At the r²SCAN level, CaSrB2O5 (Pbca, no. 61) shows an average volume per atom of 12.6 Å³/atom.
According to r²SCAN+rVV10, La4AsP2S (Imma, no. 74) has a reflectivity for light of wavelength 450 nm of 29 %, a reflectivity for light of wavelength 550 nm of 30 %, a reflectivity for light of wavelength 633 nm of 29 % and a reflectivity for light of wavelength 650 nm of 29 %.